The (10-12) surface plane of Mg2SrSb2 [P-3m1] (Sb-terminated, with Mg beneath) was studied in r²SCAN+rVV10, where its outward shift δz of outer Sb atoms with respect to mid-slab equals 0.02 Å. Within r2SCAN, the (131) surface plane of Sc5S6 [C2/m] (Sc5S6-terminated, with Sc5S6 beneath) is found to have an outward shift δz of outer Sc atoms with respect to mid-slab of -0.18 Å. Within r2SCAN, the (0001) surface of Co6Si2B [P-62m] (ending in half a plane of Co3B over Co3Si2) is found to have an outward shift δz of outer Co atoms with respect to mid-slab of -0.17 Å and an outward shift δz of outer B atoms with respect to mid-slab of -0.19 Å. The (101) surface of Ta4N5 [I4/m] (ending in N over Ta) was studied in r2SCAN, where its outward shift δz of outer N atoms with respect to mid-slab equals -0.12 Å. The (001) surface plane of K4Mo2O6S2·3H2O [C2/c] (OH-terminated, with K beneath) was studied in r2SCAN, where its outward shift δz of outer H atoms with respect to mid-slab equals -0.14 Å and its outward shift δz of outer O atoms with respect to mid-slab equals -0.07 Å. The (100) surface plane of GaAs (terminated by half a layer of Ga, with As beneath) was studied in r2SCAN, where its outward shift δz of outer Ga atoms with respect to mid-slab equals -1.14 Å. Within r2SCAN, the (001) surface plane of Nb3InLiCl9 [P-1] (In-terminated, with Cl beneath) is found to have an outward shift δz of outer In atoms with respect to mid-slab of -0.49 Å. Within r²SCAN+rVV10, the (010) surface plane of C3H9AsN6O4 [P-1] (H-terminated, with N beneath) is found to have an outward shift δz of outer H atoms with respect to mid-slab of -0.07 Å. The (101) surface plane of RuHoSi [Pnma] (Ho-terminated, with HoSi beneath) was studied in r2SCAN, where its outward shift δz of outer Ho atoms with respect to mid-slab equals -0.07 Å. The (201) surface of Ba2La2Se5 [Cmce] (ending in La over BaSe2) was studied in r²SCAN+rVV10, where its outward shift δz of outer La atoms with respect to mid-slab equals -0.46 Å. Within r2SCAN, the (001) surface plane of CaSnAs2O8 [C2/m] (terminated by half a layer of Ca, with O beneath) is found to have an outward shift δz of outer Ca atoms with respect to mid-slab of -0.38 Å. Within r2SCAN, the (10-10) surface plane of TiNa2F6 [P321] (F-terminated, with F beneath) is found to have an outward shift δz of outer F atoms with respect to mid-slab of -0.43 Å.